First-principles data

At the DFT-PBEsol level, a neutral As-on-In antisite (next to 3 As and 1 P) in In3P2As (P63mc) (36-atom cell, from the pure elements) shows a defect formation energy of 1.58 eV.

At the DFT-PBEsol level, a neutral Ni vacancy (10-fold site) in YCo4Ni8 (C2/m) (26-atom cell, from the pure elements) shows a defect formation energy of 1.42 eV.

At the PET-OMat-S (machine-learned potential) level, a neutral N interstitial in NpH3 (P-3m1) (48-atom cell, H-rich) shows a defect formation energy of -1.96 eV.

According to DFT-r2SCAN, neutral Al_Sb in Al6P2As3Sb (Pm) (72-atom cell, from the pure elements) has a defect formation energy of 2.63 eV.

According to MACE-MPA-0 (machine-learned potential), neutral Va_Mo in V2Mo (Fd-3m) (24-atom cell, Mo-rich) has a defect formation energy of 4.23 eV.

At the DFT-HSE06 level, a neutral Sc vacancy in Sc3Pd2NiSn3 (P-62m) (27-atom cell, from the pure elements) (remark: doubtful: it includes the strain energy of another functional's geometry) shows a defect formation energy of 2.92 eV.

At the DFT-r2SCAN level, neutral Te_Se (site 2 of 5) in a sheet of In5GaTeSe5 (36-atom cell, from the pure elements) shows a defect formation energy of 0.34 eV.

According to DFT-HSE06, neutral K_i in ordered Cs0.5K0.5NaTe (P4mm) (24-atom cell, from the pure elements) (remark: doubtful: it includes the strain energy of another functional's geometry) has a defect formation energy of 1.79 eV.

According to DFT-r2SCAN, neutral Al_i in La2Ir3PdAl4 (P-4m2) (40-atom cell, from the pure elements) has a defect formation energy of 2.35 eV.

According to DFT-r2SCAN, neutral Bi_i in PdSn6Bi2 (P31m) (27-atom cell, from the pure elements) (remark: doubtful: a label or description may not fit the structure that was computed) has a defect formation energy of 0.55 eV.

According to MACE-MPA-0 (machine-learned potential), a neutral Ni-on-Ag antisite in Ni2AgAl3 (P4/mmm) (24-atom cell, from the pure elements) has a defect formation energy of -0.53 eV.

At the SCAN+rVV10 level, neutral Va_Ge (next to 2 C) in Ge2C (P21) (24-atom cell, Ge-rich) (remark: doubtful: it includes the strain energy of another functional's geometry) shows a defect formation energy of 1.60 eV.